Calculated properties

With HSE06+D3(BJ), we obtain for ordered WReS3.5Te0.5 in No. 6 a density of states within about 0.4 eV of the Fermi level of 0.338 states/eV per atom.
Calculations on silver dicyanamide (AgC2N3) in No. 63 (+2% axial strain along [001] at fixed cross-section) with PBEsol yield an energy relative to the unstrained cell of 1.321 meV/atom and a uniaxial stress, positive in tension of 1.536 GPa.
Calculations on lanthanum stannate (La2Sn2O7) in No. 227 (+3% axial strain along [110] at fixed cross-section) with HSE06 yield a calculated smallest direct gap of 4.136 eV, an energy relative to the unstrained cell of 10.30 meV/atom and a uniaxial stress, positive in tension of 7.954 GPa. Measurements on unstrained La2Sn2O7 (pyrochlore, Fd-3m) find a band gap of 4.3 eV.
With GLLB-SC, we obtain for PbSnCaSrTe4 in No. 10 a hole mass (harmonic mean over directions) of 0.367 m_e.
With r2SCAN, we obtain for Sr3PbSn2O9 in P-3m1 (at 8 GPa) a volume of 13.4 Å³/atom.
Calculations on cubic perovskite FeBaO3 (+1.2% strain applied along the [001] axis) with LDA yield a density of states within about 0.2 eV of the Fermi level of 0.234 states/eV per atom, a spin polarisation near the Fermi level of -18.81 % and a largest spin moment on one atom of 2.856 μB.
Calculations on Cu7Zn in No. 225 with PBEsol (remark: without LO-TO splitting) yield a highest zone-center phonon of 256 cm-1.
With r2SCAN, we obtain for RuCa3S6 in No. 167 (cell parameters taken from Sr3RuS6) a calculated band gap of 0.00 eV.
With HSE06, we obtain for ZrCuLa3S7 in No. 173 a lattice constant a of 9.979 Å, a lattice constant c of 6.671 Å, a density of 4.594 g/cm³, a mean distance to the nearest neighbour of 2.465 Å, a shortest distance from Zr to its first shell of neighbours of 2.396 Å and a longest distance from Zr to its first shell of neighbours of 2.458 Å.
With r2SCAN, we obtain for Ni5Pd2Fe2 in No. 12 a calculated band gap of 0.00 eV.
Calculations on C4H5N3O2 in No. 1 (P = 3 GPa) with rVV10 (remark: doubtful: it relaxed to a cell whose proportions differ from the given one's by over 8%) yield a calculated smallest direct gap of 1.725 eV.
Calculations on IrNb in No. 62 with HSE06 yield a density of states within about 0.4 eV of the Fermi level of 0.559 states/eV per atom.
Calculations on RbNa2Bi in Pmmn with WC yield an elastic Debye temperature of 132.3 K.
Calculations on Cu2SnIn in No. 164 (P-3m1-type order, 25% pairs of dissimilar atoms) with r2SCAN yield a density of 8.092 g/cm³, a mean distance to the nearest neighbour of 2.597 Å, a lattice constant a of 4.120 Å and a lattice constant c of 20.14 Å.
With PBEsol, we obtain for AmAs in No. 166 (remark: not the ground state) a magnetic moment of 0.00 μB/atom.
With HSE06, we obtain for KCO2H in Cmcm (+1% biaxial strain in the (100) plane) a calculated band gap of 6.17 eV.